Simulation summary

When IrAuCd2H2 (P4/mmm) is calculated with DFT (r2SCAN), the bulk modulus is 118 GPa.

When rock-salt hafnium monocarbide (Fm-3m) is calculated with DFT (r2SCAN), the bulk modulus is 246 GPa. In the lab, HfC (Fm-3m) shows a bulk modulus of 241 GPa (298 K).

We ran r2SCAN+rVV10 on DyB3O6 (C2/c, #15) and found that its bulk modulus is 146 GPa.

We ran DFT (r2SCAN) on LiSbF6 (R-3) and found that its bulk modulus is 19 GPa.